Relaxed structures from a DFT study of these cases:
- an O vacancy with added Cl near the interface of amorphous HfO2 on amorphous SiO2
- an O vacancy near the interface of amorphous HfO2 on amorphous SiO2

They can include metastable forms and reference structures, such as a clean host or a free molecule. Learned potentials proposed many of the starting structures, and made any amorphous part.

A periodic cell (ClHf40O149Si35, charge -1), relaxed in r2SCAN:
225
Lattice="11 0 0 0 11 0 0 0 24.3671" pbc="T T T"
O 6.982 3.688 0.012
Si 7.944 2.377 0.146
Hf 8.017 7.331 0.136
Hf 3.306 10.799 0.149
O 1.22 3.234 0.549
O 0.769 8.743 0.557
O 6.977 1.271 0.893
Hf 4.288 7.614 0.861
O 9.262 2.815 1.024
O 1.613 0.296 1.133
Hf 10.592 4.588 1.15
O 6.209 7.987 1.163
O 9.005 8.697 1.372
Hf 7.232 10.077 1.446
Hf 10.794 10.433 1.382
O 8.703 5.83 1.494
O 3.958 0.914 1.804
O 3.424 9.286 1.825
O 8.946 0.128 1.951
Hf 2.168 2.055 2.103
O 0.658 5.826 2.287
O 3.412 6.714 2.439
O 4.128 3.393 2.489
Hf 5.618 1.964 2.646
O 0.087 1.346 2.748
O 7.346 3.022 2.933
O 5.817 10.805 2.895
O 0.167 9.114 2.976
Hf 9.192 1.882 3.078
O 9.811 4.11 3.209
Hf 7.901 4.96 3.229
Hf 1.591 7.608 3.206
O 7.482 9.092 3.249
Hf 9.297 8.26 3.377
O 1.481 3.408 3.458
Hf 3.736 10.422 3.458
Hf 4.013 5.098 3.625
O 5.975 5.518 3.608
O 2.45 0.853 3.792
O 8.142 0.573 4.321
O 8.325 6.659 4.34
Hf 0.405 4.924 4.367
O 10.892 7.076 4.382
O 2.771 8.72 4.437
O 5.351 1.726 4.583
O 2.184 5.951 4.574
Hf 6.676 10.089 4.814
Hf 1.066 1.859 4.974
O 9.912 2.299 5.105
O 4.688 10.185 5.205
O 3.918 3.941 5.276
O 9.182 9.066 5.266
O 7.622 4.428 5.45
O 4.476 6.34 5.548
O 6.157 8.18 5.457
O 0.229 10.965 5.48
Hf 6.543 6.221 5.697
Hf 9.204 0.338 6.024
O 1.314 3.797 5.959
O 10.171 5.284 6.02
Hf 4.13 8.383 6.094
Hf 9.812 7.306 6.189
O 2.663 1.504 6.311
Hf 4.516 2.277 6.31
Hf 9.075 3.621 6.648
Hf 2.804 5.22 6.561
O 7.261 10.688 6.661
O 8.4 1.817 7.145
O 8.043 6.796 7.064
O 0.442 8.069 7.089
Hf 0.795 10.141 7.169
O 2.747 9.7 7.376
O 3.189 7.058 7.46
O 4.877 0.609 7.58
Hf 1.497 2.498 7.726
O 5.963 2.891 7.717
O 9.749 10.258 7.702
O 3.445 3.72 7.842
O 5.106 8.739 7.897
O 10.727 3.307 8.036
O 1.274 5.553 8.047
O 5.802 5.808 8.084
Hf 6.802 0.982 8.202
O 0.655 0.697 8.428
O 8.61 4.272 8.559
Hf 1.675 7.511 8.729
Hf 4.137 10.264 8.883
Hf 7.747 6.073 8.956
Hf 5.031 4.023 9.298
Hf 10.823 4.796 9.348
O 9.762 6.596 9.271
Hf 4.893 7.363 9.377
O 0.453 9.086 9.542
O 6.182 10.45 9.537
O 8.41 1.221 9.641
Cl 2.904 1.387 9.566
Hf 10.105 10.948 9.648
O 3.205 8.516 9.685
O 6.91 7.638 9.85
O 3.787 5.79 9.94
O 5.868 2.236 10.215
O 6.757 4.703 10.253
Hf 7.929 3.015 10.547
O 1.306 3.817 10.461
O 1.083 6.457 10.473
O 9.088 9.397 10.647
O 9.776 3.799 10.928
Hf 10.442 7.817 10.877
Hf 7.09 9.406 10.981
O 10.883 1.002 11.089
O 3.964 3.723 11.155
O 5.119 8.416 11.317
O 4.069 10.745 11.32
Hf 2.543 5.173 11.496
Hf 4.322 1.808 11.671
O 8.99 6.728 11.835
Hf 0.252 2.731 11.874
Si 4.224 9.42 12.24
O 7.248 10.957 12.172
O 7.921 2.476 12.426
O 2.402 1.938 12.47
O 0.357 7.889 12.609
O 1.019 4.436 13.042
O 7.264 8.249 12.959
O 2.902 8.868 12.983
Si 7.094 1.258 13.105
O 3.432 6.043 13.079
O 5.534 1.723 13.174
Si 8.391 7.078 13.266
O 5.223 9.787 13.497
O 0.266 2.099 13.81
Si 1.724 1.436 13.877
O 1.544 10.853 13.887
O 7.679 5.852 14.038
Si 0.043 7.583 14.156
Si 6.205 8.705 14.161
O 9.434 7.782 14.295
Si 2.167 9.456 14.32
O 9.624 4.199 14.385
Si 4.309 6.125 14.417
Si 0.23 4.561 14.493
O 5.395 7.354 14.458
O 7.644 0.92 14.588
O 5.003 4.659 14.613
O 0.388 6.145 14.765
O 2.731 1.887 15.038
O 0.975 8.602 14.98
Si 8.338 4.846 15.134
O 7.144 9.384 15.289
O 3.261 9.63 15.488
O 7.187 3.842 15.706
Si 7.792 10.829 15.745
O 3.532 6.395 15.837
O 0.703 3.89 15.894
Si 5.573 3.903 15.936
O 4.965 2.424 16.204
O 9.339 10.828 16.251
O 8.884 5.7 16.397
Si 3.441 1.96 16.478
O 0.418 1.391 16.878
Si 3.42 9.985 17.043
O 6.954 0.248 17.059
Si 0.957 2.928 17.158
O 5.025 4.733 17.233
O 3.287 0.567 17.261
Si 4.301 6.192 17.258
O 2.561 2.973 17.386
Si 10.119 0.589 17.458
O 5.568 7.172 17.473
O 4.917 9.653 17.462
Si 8.975 5.72 18
O 2.452 9.092 17.97
Si 6.222 10.287 18.112
O 9.227 1.72 18.226
O 3.243 6.542 18.43
O 0.238 3.383 18.542
O 10.335 6.443 18.477
O 7.094 8.994 18.549
O 8.782 4.234 18.578
O 10.466 10.507 18.612
O 7.804 6.532 18.683
Si 6.548 7.479 18.716
Si 9.728 3.034 19.04
Si 2.65 7.921 19.076
O 5.912 0.157 19.424
O 1.251 7.606 19.744
Si 10.72 7.176 19.867
O 5.856 7.167 20.14
Si 9.882 10.141 20.087
O 9.875 8.528 20.192
O 3.635 8.471 20.253
O 8.384 10.7 20.331
Si 6.974 0.433 20.603
O 7.164 2.022 20.717
O 9.617 2.853 20.652
O 10.513 6.124 21.088
Si 4.666 7.582 21.142
O 10.821 10.869 21.186
Si 8.28 2.812 21.578
O 3.843 6.298 21.677
O 7.714 4.282 21.917
O 6.304 10.897 21.959
O 5.361 8.456 22.327
Si 0.356 0.325 22.637
O 0.902 1.87 22.587
O 5.133 4.243 22.615
O 0.996 7.51 22.623
O 2.523 4.118 22.737
Si 10.646 6.558 22.653
Si 3.802 5.147 22.842
O 1.665 10.283 22.911
O 8.468 2.026 22.997
Si 6.127 9.711 23.01
Si 6.63 4.625 23.088
O 9.377 7.408 23.105
Si 1.946 2.777 23.466
O 6.758 6.15 23.505
Si 1.547 8.698 23.538
O 10.76 5.322 23.702
O 3.152 8.642 23.804
O 7.508 9.33 23.757
O 10.373 0.02 23.851
O 3.13 1.756 23.891
O 3.87 5.924 24.247
O 5.279 10.277 24.284

A periodic cell (ClHf40O149Si35, charge +1), relaxed in r2SCAN:
225
Lattice="11 0 0 0 11 0 0 0 24.3671" pbc="T T T"
O 7.02 3.684 0.064
Hf 8.006 7.356 0.112
Si 7.974 2.364 0.162
Hf 3.304 10.745 0.21
O 1.161 3.275 0.583
O 0.786 8.711 0.581
O 7.006 1.253 0.918
Hf 4.298 7.571 0.901
O 9.283 2.801 1.069
Hf 10.558 4.624 1.144
O 6.208 8.013 1.196
O 1.625 0.247 1.285
O 9.006 8.706 1.388
Hf 10.804 10.38 1.39
O 8.696 5.832 1.475
Hf 7.246 10.085 1.452
O 3.982 0.883 1.848
O 3.462 9.279 1.85
O 8.991 0.136 1.986
Hf 2.231 2.096 2.033
O 0.62 5.832 2.341
O 4.119 3.359 2.501
O 3.381 6.692 2.488
Hf 5.631 1.944 2.682
O 0.136 1.393 2.914
O 5.819 10.803 2.929
O 7.348 2.999 2.968
O 0.161 9.09 3.014
Hf 9.205 1.88 3.101
O 9.782 4.12 3.231
Hf 7.862 4.957 3.17
Hf 1.565 7.592 3.245
O 7.502 9.135 3.278
Hf 9.276 8.248 3.395
O 1.517 3.436 3.471
Hf 3.721 10.434 3.475
Hf 3.971 5.06 3.64
O 5.929 5.485 3.578
O 2.523 0.963 3.856
O 8.267 6.649 4.29
O 8.163 0.591 4.366
Hf 0.337 4.923 4.39
O 10.864 7.061 4.431
O 2.756 8.725 4.454
O 5.34 1.711 4.631
O 2.136 5.92 4.643
Hf 6.655 10.112 4.832
Hf 1.081 1.884 4.902
O 9.988 2.346 5.185
O 4.657 10.209 5.234
O 3.91 3.912 5.33
O 9.195 9.062 5.293
O 7.584 4.429 5.43
O 6.119 8.197 5.427
O 4.458 6.323 5.539
O 0.249 0.076 5.607
Hf 6.536 6.234 5.638
O 1.3 3.73 5.984
Hf 9.189 0.312 6.074
O 10.144 5.294 6.053
Hf 4.115 8.385 6.103
Hf 9.826 7.338 6.249
Hf 4.443 2.209 6.336
O 2.438 1.55 6.51
Hf 9.006 3.638 6.624
Hf 2.808 5.224 6.562
O 7.24 10.687 6.691
O 8.004 6.808 7.031
O 0.485 8.089 7.088
O 8.39 1.814 7.159
Hf 0.839 10.166 7.257
O 2.774 9.697 7.397
O 3.184 7.043 7.46
O 4.833 0.603 7.626
O 5.91 2.884 7.649
O 9.753 10.21 7.723
O 3.418 3.693 7.901
O 5.115 8.698 7.912
Hf 1.56 2.633 8.031
O 10.723 3.285 7.964
O 1.267 5.517 8.009
O 5.79 5.782 8.103
Hf 6.777 1.002 8.226
O 0.558 0.822 8.389
O 8.646 4.301 8.552
Hf 1.675 7.483 8.737
Hf 7.731 6.097 8.925
Hf 4.183 10.207 8.929
O 9.759 6.641 9.176
Hf 5.062 4.021 9.298
Hf 10.741 4.805 9.283
Hf 4.894 7.33 9.403
O 0.481 9.098 9.513
O 6.209 10.434 9.535
O 8.405 1.238 9.649
Cl 2.831 1.224 9.657
O 3.2 8.478 9.694
Hf 10.036 10.946 9.651
O 3.779 5.755 9.911
O 6.912 7.624 9.861
O 5.882 2.219 10.166
O 1.335 3.666 10.17
O 6.783 4.69 10.25
O 1.036 6.377 10.447
Hf 7.948 3.019 10.592
O 9.071 9.383 10.626
O 9.832 3.758 10.888
Hf 10.44 7.826 10.856
Hf 7.083 9.388 11.02
O 10.904 0.903 11.097
O 3.952 3.671 11.108
O 5.119 8.387 11.318
O 4.145 10.717 11.326
Hf 2.55 5.13 11.47
Hf 4.356 1.777 11.684
Hf 0.327 2.653 11.775
O 9.018 6.714 11.814
O 7.28 10.966 12.159
Si 4.253 9.398 12.268
O 2.431 1.888 12.444
O 7.919 2.479 12.447
O 0.366 7.971 12.554
O 1.064 4.395 12.873
O 3.473 6.026 12.985
O 7.291 8.227 12.965
O 2.914 8.887 12.991
Si 7.118 1.24 13.132
O 5.556 1.707 13.184
Si 8.426 7.056 13.261
O 5.275 9.762 13.499
O 0.299 2.138 13.733
Si 1.738 1.428 13.873
O 1.5 10.853 13.899
O 7.717 5.845 14.051
Si 0.08 7.577 14.095
O 9.639 4.159 14.216
Si 6.241 8.677 14.19
O 9.476 7.767 14.273
Si 2.165 9.467 14.33
Si 0.245 4.505 14.354
Si 4.314 6.103 14.366
O 5.405 7.331 14.452
O 7.67 0.885 14.599
O 5.003 4.636 14.553
O 0.437 6.095 14.559
O 2.751 1.901 15.011
O 1.009 8.553 14.965
Si 8.396 4.771 15.077
O 7.191 9.36 15.307
O 3.263 9.682 15.475
O 7.196 3.825 15.653
O 3.467 6.363 15.741
O 0.724 3.893 15.772
Si 7.862 10.803 15.766
Si 5.582 3.92 15.902
O 4.951 2.457 16.225
O 9.42 10.838 16.233
O 9.097 5.48 16.348
Si 3.418 1.996 16.481
O 0.419 1.459 16.86
Si 3.429 10.039 17.032
O 7.096 0.238 17.11
Si 0.937 3.006 17.103
O 5.06 4.827 17.159
Si 4.171 6.193 17.203
O 3.192 0.612 17.266
O 2.542 3.053 17.342
O 4.965 9.84 17.353
Si 10.137 0.645 17.456
O 5.26 7.337 17.544
Si 8.925 5.713 17.932
O 2.526 9.071 17.944
Si 6.246 10.34 18.13
O 9.232 1.792 18.195
O 7.596 6.522 18.197
O 3.038 6.428 18.34
O 0.182 3.514 18.451
O 10.186 6.547 18.485
Si 6.429 7.476 18.649
O 6.994 8.991 18.625
O 10.488 10.587 18.634
O 8.715 4.314 18.702
Si 9.71 3.102 19.029
Si 2.621 7.861 19.021
O 5.927 0.239 19.421
O 1.2 7.675 19.703
Si 10.671 7.239 19.856
O 5.928 7.041 20.133
Si 9.891 10.199 20.096
O 3.677 8.331 20.174
O 9.839 8.589 20.213
O 8.405 10.785 20.327
Si 6.984 0.494 20.607
O 9.649 2.863 20.647
O 7.169 2.079 20.764
O 10.497 6.169 21.074
Si 4.721 7.51 21.107
O 10.851 10.868 21.22
Si 8.326 2.838 21.595
O 3.897 6.261 21.721
O 7.773 4.306 21.98
O 6.327 10.92 21.957
O 5.38 8.463 22.265
O 0.944 1.864 22.616
Si 10.646 6.578 22.637
O 1.005 7.519 22.619
Si 0.387 0.324 22.659
O 5.167 4.198 22.669
O 2.548 4.105 22.778
Si 3.843 5.117 22.879
O 8.517 2.039 23.02
Si 6.117 9.719 22.978
O 1.704 10.286 22.977
Si 6.66 4.611 23.128
O 9.387 7.433 23.116
Si 1.92 2.807 23.519
O 6.744 6.144 23.549
Si 1.568 8.675 23.557
O 10.761 5.345 23.7
O 3.168 8.602 23.849
O 7.485 9.338 23.769
O 10.415 0.026 23.887
O 3.047 1.813 24.142
O 5.255 10.298 24.245
O 3.897 5.882 24.298

A periodic cell (ClHf40O149Si35, charge +3), relaxed in r2SCAN:
225
Lattice="11 0 0 0 11 0 0 0 24.3671" pbc="T T T"
O 6.967 3.412 0.072
Hf 8.048 7.332 0.086
Si 8.119 2.255 0.182
Hf 3.294 10.671 0.215
O 1.229 3.307 0.549
O 0.923 8.522 0.548
Hf 4.29 7.497 0.864
O 7.433 1.016 1.054
O 9.334 2.877 1.111
Hf 10.589 4.623 1.125
O 6.191 7.995 1.23
Hf 10.813 10.165 1.225
O 1.599 0.205 1.347
O 8.959 8.887 1.372
Hf 7.034 9.937 1.433
O 8.759 5.937 1.541
O 4.015 0.866 1.819
O 3.493 9.251 1.809
Hf 2.355 2.086 1.917
O 0.625 5.776 2.378
O 9.847 0.362 2.45
O 3.389 6.65 2.456
O 4.074 3.342 2.588
Hf 5.62 1.93 2.81
O 0.399 2.138 2.908
O 7.304 3.055 2.949
O 0.178 8.95 2.927
O 5.729 10.783 2.955
Hf 9.145 2.01 3.199
Hf 7.859 5.046 3.203
Hf 1.561 7.505 3.211
O 9.728 4.179 3.327
O 7.516 9.227 3.29
O 1.238 3.288 3.402
Hf 9.278 8.303 3.422
Hf 3.628 10.398 3.475
O 5.949 5.567 3.596
Hf 4.032 5.115 3.694
O 2.509 1.016 3.847
O 8.273 6.715 4.335
O 8.046 0.684 4.363
O 2.74 8.684 4.416
Hf 0.229 4.984 4.499
O 10.863 7.062 4.485
O 2.128 5.829 4.592
O 5.359 1.72 4.71
Hf 6.575 10.156 4.853
Hf 1.141 1.837 5.068
O 10.004 2.307 5.182
O 4.571 10.236 5.232
O 3.876 3.884 5.324
O 9.23 9.121 5.282
O 6.065 8.224 5.406
O 7.571 4.473 5.456
O 4.442 6.304 5.55
O 0.274 0.069 5.654
Hf 6.527 6.274 5.725
O 1.273 3.759 5.937
Hf 9.173 0.287 6.042
O 10.088 5.332 6.137
Hf 4.068 8.402 6.117
Hf 9.803 7.387 6.298
Hf 4.442 2.245 6.424
O 2.439 1.583 6.608
Hf 2.792 5.204 6.577
Hf 8.959 3.627 6.684
O 7.215 10.688 6.685
O 7.978 6.905 7.069
O 0.484 8.081 7.104
O 8.391 1.791 7.153
O 3.121 7.049 7.415
O 2.765 9.719 7.395
Hf 0.818 10.147 7.357
O 4.829 0.616 7.652
O 5.935 2.903 7.676
O 9.711 10.229 7.727
O 3.429 3.688 7.907
O 5.091 8.686 7.914
O 10.7 3.298 7.953
O 1.275 5.469 8.028
O 5.807 5.811 8.079
Hf 6.776 1.001 8.249
Hf 1.532 2.661 8.175
O 0.518 0.851 8.422
O 8.617 4.322 8.565
Hf 1.668 7.452 8.758
Hf 7.73 6.14 8.955
Hf 4.186 10.204 8.952
O 9.767 6.666 9.143
Hf 5.059 4.04 9.334
Hf 10.705 4.816 9.303
Hf 4.893 7.338 9.433
O 0.489 9.11 9.479
O 6.206 10.438 9.54
Cl 2.802 1.178 9.695
O 8.38 1.289 9.662
O 3.187 8.468 9.685
Hf 9.978 10.997 9.671
O 3.764 5.76 9.895
O 6.907 7.653 9.875
O 5.866 2.242 10.186
O 1.307 3.631 10.153
O 6.761 4.734 10.269
O 1.009 6.36 10.459
Hf 7.911 3.052 10.638
O 9.06 9.404 10.622
O 9.812 3.772 10.894
Hf 10.437 7.86 10.861
O 10.875 0.907 11.113
O 3.93 3.675 11.104
Hf 7.075 9.406 11.061
O 5.107 8.391 11.315
O 4.147 10.714 11.339
Hf 2.543 5.132 11.499
Hf 4.327 1.778 11.711
Hf 0.29 2.648 11.828
O 9.017 6.731 11.785
O 7.288 0.012 12.142
Si 4.252 9.396 12.287
O 2.401 1.906 12.442
O 7.896 2.517 12.485
O 0.358 8.019 12.548
O 1.073 4.389 12.876
O 3.483 6.029 12.971
O 7.299 8.235 12.961
O 2.928 8.866 13.014
Si 7.102 1.259 13.151
O 5.537 1.711 13.194
Si 8.43 7.054 13.247
O 5.302 9.766 13.488
O 0.282 2.098 13.749
Si 1.741 1.431 13.89
O 1.561 10.854 13.908
O 7.722 5.834 14.018
Si 0.082 7.612 14.094
O 9.662 4.179 14.177
Si 6.251 8.674 14.2
O 9.475 7.763 14.261
Si 0.255 4.547 14.361
Si 4.325 6.099 14.36
O 5.416 7.326 14.434
Si 2.194 9.462 14.359
O 5.007 4.629 14.533
O 0.468 6.13 14.531
O 7.657 0.882 14.602
O 2.762 1.944 14.998
Si 8.401 4.759 15.047
O 1.003 8.581 14.975
O 7.196 9.355 15.316
O 3.301 9.647 15.498
O 7.204 3.809 15.615
O 3.471 6.362 15.724
O 0.734 3.915 15.761
Si 7.863 10.804 15.771
Si 5.593 3.917 15.887
O 4.958 2.46 16.226
O 9.423 10.855 16.216
O 9.109 5.45 16.321
Si 3.422 2.012 16.478
O 0.419 1.482 16.847
O 7.093 0.245 17.108
Si 0.944 3.025 17.096
O 5.088 4.843 17.136
Si 3.424 10.046 17.054
O 3.165 0.62 17.238
Si 4.189 6.203 17.183
O 2.547 3.07 17.338
Si 10.144 0.656 17.441
O 4.947 9.868 17.434
O 5.271 7.361 17.504
Si 8.925 5.701 17.902
O 2.507 9.08 17.956
O 7.61 6.54 18.139
O 9.246 1.788 18.213
Si 6.26 10.363 18.15
O 3.061 6.432 18.325
O 0.183 3.541 18.435
O 10.195 6.528 18.45
Si 6.445 7.49 18.604
O 7.009 9.007 18.629
O 10.491 10.568 18.595
O 8.708 4.317 18.701
Si 9.721 3.116 19.021
Si 2.618 7.852 19.008
O 5.985 0.28 19.439
O 1.202 7.636 19.697
Si 10.669 7.215 19.82
O 5.942 7.031 20.084
Si 9.918 10.172 20.057
O 3.666 8.313 20.179
O 9.842 8.565 20.189
O 8.457 10.786 20.367
Si 7.036 0.498 20.628
O 9.699 2.885 20.647
O 7.225 2.074 20.857
O 10.468 6.144 21.046
Si 4.734 7.475 21.056
O 10.938 10.815 21.157
Si 8.419 2.822 21.636
O 3.94 6.207 21.678
O 6.348 10.897 21.96
O 7.854 4.268 22.101
O 5.396 8.405 22.244
O 1.058 7.448 22.545
Si 0.406 0.266 22.608
O 0.954 1.808 22.621
Si 10.679 6.536 22.596
O 2.588 4.041 22.705
O 5.205 4.154 22.683
Si 3.872 5.066 22.826
Si 6.115 9.674 22.936
O 8.691 2.001 23.045
O 1.722 10.228 22.998
O 9.457 7.419 23.146
Si 6.689 4.479 23.213
Si 1.931 2.784 23.476
Si 1.648 8.578 23.488
O 10.782 5.316 23.683
O 6.801 5.989 23.749
O 7.454 9.246 23.747
O 3.246 8.561 23.787
O 10.394 10.922 23.799
O 3.031 1.777 24.161
O 5.283 10.278 24.245
O 3.881 5.83 24.254

A periodic cell (ClHf40O149Si35, net moment 1 μB), relaxed in r2SCAN:
225
Lattice="11 0 0 0 11 0 0 0 24.3671" pbc="T T T"
O 7.029 3.676 0.065
Hf 8.014 7.346 0.127
Si 7.978 2.353 0.168
Hf 3.327 10.748 0.205
O 1.172 3.262 0.581
O 0.822 8.714 0.621
O 7.009 1.246 0.917
Hf 4.309 7.566 0.897
O 9.293 2.786 1.062
Hf 10.556 4.611 1.147
O 6.22 8.01 1.187
O 1.653 0.253 1.279
O 9.014 8.693 1.39
Hf 10.826 10.408 1.432
O 8.7 5.821 1.476
Hf 7.259 10.088 1.454
O 3.999 0.889 1.841
O 3.506 9.288 1.823
O 8.991 0.135 1.982
Hf 2.253 2.099 2.041
O 0.627 5.817 2.323
O 4.12 3.357 2.506
O 3.391 6.694 2.476
Hf 5.638 1.943 2.704
O 0.13 1.327 2.911
O 5.827 10.804 2.925
O 7.357 2.998 2.964
O 0.161 9.098 3.026
Hf 9.212 1.876 3.114
O 9.79 4.111 3.22
Hf 7.868 4.958 3.197
Hf 1.559 7.582 3.226
O 7.516 9.144 3.277
Hf 9.281 8.249 3.4
O 1.493 3.407 3.458
Hf 3.725 10.427 3.468
Hf 3.989 5.067 3.649
O 5.942 5.49 3.571
O 2.536 0.966 3.855
O 8.289 6.653 4.298
O 8.176 0.59 4.362
Hf 0.347 4.907 4.387
O 10.878 7.053 4.419
O 2.754 8.729 4.404
O 5.358 1.709 4.645
O 2.144 5.91 4.618
Hf 6.651 10.109 4.832
Hf 1.098 1.869 4.924
O 10.009 2.35 5.165
O 4.654 10.2 5.218
O 3.909 3.895 5.314
O 9.22 9.069 5.297
O 7.603 4.438 5.422
O 6.117 8.181 5.37
O 4.467 6.3 5.536
O 0.274 0.079 5.669
Hf 6.539 6.241 5.675
O 1.31 3.727 5.964
O 10.157 5.29 6.047
Hf 9.208 0.281 6.075
Hf 4.098 8.372 6.088
Hf 9.843 7.334 6.245
Hf 4.46 2.206 6.369
O 2.444 1.546 6.533
Hf 9.023 3.631 6.622
Hf 2.808 5.201 6.555
O 7.266 10.665 6.672
O 8.02 6.84 7.031
O 8.404 1.81 7.126
O 0.468 8.107 7.102
Hf 0.86 10.173 7.339
O 3.123 7.042 7.39
O 2.779 9.671 7.38
O 4.884 0.605 7.59
O 5.922 2.922 7.669
O 5.139 8.642 7.827
O 9.746 10.254 7.771
O 10.736 3.265 7.941
O 3.432 3.687 7.901
O 1.267 5.491 7.991
Hf 1.576 2.615 8.072
O 5.828 5.787 8.08
Hf 6.796 1.01 8.194
O 0.582 0.823 8.486
O 8.674 4.321 8.543
Hf 1.681 7.468 8.732
Hf 7.731 6.109 8.923
Hf 4.271 10.13 8.937
O 9.778 6.648 9.152
Hf 5.074 4.058 9.307
Hf 10.75 4.805 9.255
Hf 4.928 7.408 9.452
O 0.473 9.097 9.52
O 6.345 10.495 9.491
O 8.448 1.297 9.646
Cl 2.911 1.174 9.665
O 3.168 8.456 9.694
Hf 10.017 10.954 9.708
O 3.798 5.763 9.895
O 6.949 7.635 9.896
O 1.364 3.613 10.102
O 5.901 2.251 10.2
O 6.805 4.708 10.252
O 1.034 6.338 10.418
Hf 7.963 3.03 10.611
O 9.057 9.383 10.668
Hf 10.427 7.815 10.842
O 9.88 3.741 10.882
Hf 7.022 9.396 11.01
O 3.94 3.676 11.144
O 10.871 0.887 11.207
O 4.324 10.69 11.344
Hf 2.601 5.191 11.484
O 5.114 8.284 11.495
Hf 4.399 1.772 11.684
Hf 0.414 2.663 11.699
O 9.011 6.677 11.778
O 7.282 10.954 12.189
Si 4.291 9.402 12.342
O 2.456 1.782 12.478
O 7.927 2.476 12.461
O 0.415 7.85 12.519
O 1.132 4.391 12.783
O 3.514 6.082 13.011
O 7.333 8.212 12.995
O 2.859 9.068 12.988
Si 7.132 1.233 13.147
O 5.572 1.709 13.21
Si 8.445 7.012 13.238
O 5.284 9.739 13.61
O 0.412 2.373 13.813
Si 1.759 1.458 13.931
O 7.737 5.789 14.016
O 1.324 10.919 14.045
Si 0.135 7.427 14.057
O 9.647 4.084 14.249
O 9.533 7.662 14.245
Si 6.301 8.656 14.225
Si 0.291 4.301 14.324
Si 2.075 9.524 14.347
Si 4.352 6.115 14.395
O 0.471 5.94 14.508
O 5.476 7.307 14.531
O 7.7 0.886 14.615
O 5.007 4.63 14.579
O 1.02 8.463 14.92
O 2.801 1.884 15.06
Si 8.423 4.754 15.074
O 7.275 9.342 15.327
O 3.173 9.75 15.491
O 7.216 3.829 15.68
O 0.743 3.89 15.847
O 3.49 6.373 15.764
Si 7.919 10.796 15.769
Si 5.607 3.922 15.923
O 9.48 10.852 16.23
O 4.994 2.456 16.265
O 9.098 5.505 16.339
Si 3.466 1.995 16.532
O 0.483 1.446 16.912
Si 3.455 10.051 17.036
O 7.162 0.216 17.126
Si 0.984 3.001 17.159
O 5.077 4.828 17.181
Si 4.182 6.189 17.226
O 3.259 0.62 17.339
O 5.013 9.833 17.255
O 2.591 3.054 17.392
Si 10.181 0.643 17.472
O 5.266 7.33 17.59
Si 8.951 5.717 17.924
O 2.583 9.076 17.97
Si 6.262 10.322 18.101
O 9.271 1.791 18.2
O 7.62 6.514 18.229
O 3.043 6.422 18.361
O 0.233 3.49 18.518
O 10.213 6.549 18.483
O 6.989 8.98 18.644
O 10.511 10.575 18.649
O 8.761 4.312 18.69
Si 6.446 7.459 18.68
Si 9.74 3.097 19.046
Si 2.646 7.86 19.041
O 5.92 0.227 19.387
O 1.214 7.696 19.71
Si 10.688 7.24 19.858
Si 9.894 10.191 20.103
O 5.952 7.021 20.163
O 3.703 8.32 20.196
O 9.841 8.581 20.216
O 8.405 10.779 20.302
Si 6.976 0.475 20.578
O 9.64 2.852 20.659
O 7.16 2.06 20.754
O 10.521 6.168 21.074
Si 4.738 7.491 21.13
O 10.835 10.859 21.241
Si 8.311 2.818 21.596
O 3.902 6.24 21.721
O 6.323 10.881 21.919
O 7.759 4.288 21.973
O 5.396 8.434 22.291
O 0.942 1.852 22.619
Si 10.647 6.57 22.644
O 0.999 7.521 22.645
Si 0.386 0.312 22.679
O 5.166 4.182 22.68
O 2.545 4.095 22.771
Si 3.842 5.101 22.885
O 8.504 2.019 23.017
Si 6.135 9.707 22.976
O 1.704 10.276 22.984
Si 6.66 4.602 23.135
O 9.38 7.418 23.109
Si 1.925 2.794 23.518
O 6.748 6.134 23.551
Si 1.576 8.672 23.582
O 10.76 5.331 23.695
O 3.18 8.594 23.839
O 7.504 9.337 23.765
O 10.424 0.016 23.911
O 3.067 1.808 24.117
O 5.274 10.308 24.227
O 3.894 5.871 24.298
